Simulation summary

Calculations on TiBr4 adsorbed on clean (0001) facet of Ru (in-plane cell area 1.01 nm²) with r2SCAN+rVV10 (remark: the adsorbed molecule has a nearly broken bond) yield a shortest Ti–Ru distance between the molecule and the surface (Ti in the molecule, Ru in the surface) of 2.38 Å, a shortest Br–Ru distance between the molecule and the surface (Br in the molecule, Ru in the surface) of 2.62 Å, an adsorption-induced elongation of the molecule's longest-stretched Ti-Br bond of 23 % and a net Bader charge of the adsorbed molecule of -0.46 e. With PBEsol, we obtain for V$_\text{Si}$ in CoSi$_{2}$ (Fm-3m, No. 225) (remark: the same calculation in r2SCAN missed its lab check on diffusion in compounds) a migration energy of 1.74 eV and a diffusion activation energy Q, E$_{f}$ + E$_{m}$, stoichiometric composition at 300 °C of 4.25 eV.